Computed values

Within LAK on r²SCAN geometries, a Zn atom (bonded to 4 O at 1.95 to 2.14 Å) in non-crystalline In-Zn oxide of metal composition In:Zn = 1:3 (pristine, quenched model 1) (remark: such values missed their lab check; a learned potential made the glass) is found to have a ⁶⁷Zn quadrupole coupling constant (C_Q) of 21.3 MHz.
A Zn atom (neighbours O at 2.01, 2.04, 2.05, 2.19 and 2.33 Å; nearest metal Zn at 2.93 Å; 2.93 Å from the defect) at interstitial H (charge +1; as a hydroxyl; nearest metals Ga at 2.4 Å, Zn at 2.5 Å, Zn at 2.8 Å, Zn at 2.9 Å and Zn at 2.9 Å) in amorphous multicomponent oxide with In, Ga and Zn cations in a mole ratio of 1:3:2 was studied in LAK on r²SCAN geometries (remark: such values missed their lab check; a learned potential made the glass), where its ⁶⁷Zn quadrupole coupling constant (C_Q) equals 27.0 MHz and its electric field gradient asymmetry parameter equals 0.62.
Within LAK on r²SCAN geometries, a Zn atom (bonded to 5 O at 1.89 to 2.49 Å) in amorphous multicomponent oxide with In, Ga and Zn cations in a mole ratio of 5:1:6 (pristine, quenched model 3) (remark: such values missed their lab check; a learned potential made the glass) is found to have a ⁶⁷Zn quadrupole coupling constant (C_Q) of 33.2 MHz.
Within HSE06 on r²SCAN geometries, a Zn atom (bonded to 4 O; 2.65 Å from the defect) at interstitial H (charge -1; as H on metal; nearest metals Zn at 1.6 Å, Zn at 2.0 Å, Zn at 2.5 Å, Zn at 2.7 Å and Zn at 3.1 Å) in amorphous In-Ga-Zn oxide (In:Ga:Zn = 1:1:4) (remark: such values missed their lab check; a learned potential made the glass; usually not the lowest form at this charge) is found to have a ⁶⁷Zn quadrupole coupling constant (C_Q) of 19.8 MHz.
A Zn atom (bonded to 3 O and 1 H; to 4 O without the defect; 1.78 Å from the defect) at an O vacancy holding one H (charge +1; as H on metal; the missing O was bonded to 1 Ga and 3 Zn; nearest metals Ga at 1.9 Å, Zn at 2.1 Å, Zn at 2.7 Å, Zn at 3.3 Å and Zn at 3.4 Å) in amorphous InGaZnO4 of low density (5.53 g/cm³) was studied in LAK on r²SCAN geometries (remark: such values missed their lab check; a learned potential made the glass), where its ⁶⁷Zn quadrupole coupling constant (C_Q) equals 29.1 MHz.
A Zn atom (bonded to 4 O; 3.96 Å from the defect) at an O vacancy (charge +2; the missing O was bonded to 4 In; nearest metals In at 2.1 Å, In at 2.2 Å, In at 2.6 Å, In at 2.9 Å and In at 3.5 Å) in amorphous multicomponent oxide with In, Ga and Zn cations in a mole ratio of 2:1:1 was studied in r²SCAN (remark: such values missed their lab check; a learned potential made the glass; the sign means little, as η is near 1), where its ⁶⁷Zn quadrupole coupling constant (C_Q) equals -16.1 MHz and its electric field gradient asymmetry parameter equals 0.92.
Within r²SCAN, a Zn atom (bonded to 5 O at 1.98 to 2.17 Å) in amorphous multicomponent oxide with In, Ga and Zn cations in a mole ratio of 5:1:3 (pristine, quenched model 2) (remark: such values missed their lab check; a learned potential made the glass) is found to have a ⁶⁷Zn quadrupole coupling constant (C_Q) of 19.0 MHz and an electric field gradient asymmetry parameter of 0.56.
A Zn atom (bonded to 4 O; 3.50 Å from the defect) at an O vacancy (charge +2; the missing O was bonded to 3 In and 1 Zn; nearest metals In at 2.1 Å, In at 2.2 Å, Zn at 2.4 Å, In at 2.8 Å and Zn at 3.5 Å) in amorphous multicomponent oxide with In, Ga and Zn cations in a mole ratio of 1:1:2 was studied in r²SCAN (remark: such values missed their lab check; a learned potential made the glass; includes a lasting rearrangement of the glass), where its ⁶⁷Zn quadrupole coupling constant (C_Q) equals -27.8 MHz and its electric field gradient asymmetry parameter equals 0.79.
A Zn atom (bonded to 3 O; to 4 O without the defect; 1.85 Å from the defect) at an O vacancy holding one H (charge -1; as H on metal; the missing O was bonded to 1 Ga and 3 Zn; nearest metals Zn at 1.5 Å, Zn at 1.6 Å, Zn at 1.8 Å, Zn at 2.0 Å and Zn at 3.3 Å) in non-crystalline Ga-Zn oxide of metal composition Ga:Zn = 1:2 was studied in r²SCAN (remark: such values missed their lab check; a learned potential made the glass; metals trap two of the electrons, and in HSE06 such forms are almost never as stable as charge +1; the sign means little, as η is near 1), where its ⁶⁷Zn quadrupole coupling constant (C_Q) equals -19.9 MHz and its electric field gradient asymmetry parameter equals 0.90.
A Zn atom (bonded to 4 O; 3.57 Å from the defect) at an O vacancy holding two H (charge 0; as two H on metals; the missing O was bonded to 1 Ga and 3 Zn; nearest metals Ga at 1.9 Å, Zn at 2.0 Å, Zn at 2.0 Å, Zn at 2.3 Å and Ga at 3.4 Å) in amorphous multicomponent oxide with In, Ga and Zn cations in a mole ratio of 1:3:6 was studied in LAK on r²SCAN geometries (remark: such values missed their lab check; a learned potential made the glass), where its ⁶⁷Zn quadrupole coupling constant (C_Q) equals -17.0 MHz.
A Zn atom (bonded to 4 O; 3.94 Å from the defect) at an O vacancy holding one H (charge -1; as H on metal; the missing O was bonded to 1 In, 2 Ga and 1 Zn; nearest metals Ga at 1.3 Å, In at 1.7 Å, Zn at 2.7 Å, Ga at 3.1 Å and Zn at 3.3 Å) in amorphous multicomponent oxide with In, Ga and Zn cations in a mole ratio of 2:1:3 was studied in LAK on r²SCAN geometries (remark: such values missed their lab check; a learned potential made the glass; metals trap two of the electrons, and in HSE06 such forms are almost never as stable as charge +1), where its ⁶⁷Zn quadrupole coupling constant (C_Q) equals 25.2 MHz.
Within LAK on r²SCAN geometries, a Zn atom (bonded to 4 O; 3.03 Å from the defect) at an O vacancy holding one H (charge -1; as H on metal; the missing O was bonded to 1 Ga and 3 Zn; nearest metals Ga at 1.5 Å, Zn at 1.7 Å, Zn at 1.8 Å, Zn at 2.0 Å and Ga at 3.3 Å) in non-crystalline Ga-Zn oxide of metal composition Ga:Zn = 1:1 (remark: such values missed their lab check; a learned potential made the glass; metals trap two of the electrons, and in HSE06 such forms are almost never as stable as charge +1; the sign means little, as η is near 1) is found to have a ⁶⁷Zn quadrupole coupling constant (C_Q) of -23.3 MHz.